DFT results

amorphous Al2O3 with 7.2 OH per nm², H2 adsorbed on a full inhibitor layer of isopropanol (bound by iPrOH + OH* → C3H7O* + H2O; 3.6 per nm²), 1.11 nm² cell by r2SCAN+rVV10 (remark: one patch of a glass that a learned potential made; the slab has a lower form) -> shortest hydrogen–aluminum distance, from the molecule to the surface 2.85 angstrom, net molecular charge in the adsorbed state (Bader partitioning) -0.01 e